F-terminated Si(111) with one F per top-layer Si atom, etch step (*Si)2SiF2 + HF(g) → (*Si)SiF3 + *SiH (HF breaking the Si-Si back bond; once the site has reacted with 1 F2), 1.15 nm² surface cell | rev-vdW-DF2//r2SCAN+rVV10 (remark: r2SCAN+rVV10 missed its lab check on barriers; an adsorbed atom starts beneath the surface; other bonds change too) | reverse barrier 2.13 eV